- As1 C2 Ga1 Mn4 (P-6m2, no. 187), (11-20) face, thickness t = 4.4 Å: DFT (LDA) E_vac − EF 4.65 eV
- CaIn3Bi2 (C2/c), (100) surface, 10.6 Å film: DFT (r2SCAN) E_vac − EF 4.16 eV
- Mo1 N3 Y1 (C2/c, no. 15), (001) face, thickness t = 5.8 Å: N12 calculated direct band gap 1.505 eV
- Ge1 I4 Pb1 (C2/m, no. 12), 2D sheet, thickness of 2 layers: r2SCAN+rVV10 E_vac − E_CBM 3.79 eV